First-principles data

O at a vacancy trap on the N sublattice of Ti2AlN in P6_3/mmc, hexagonal (O next to 6 Ti) was studied in r²SCAN, where its O vibrational energy ħω (lowest of three modes, frozen host lattice) equals 52 meV, its energy quantum of the second-highest of the three localised oxygen vibrations with the host held fixed equals 59 meV and its highest of the three localised-mode energies of oxygen (frozen host) equals 59 meV.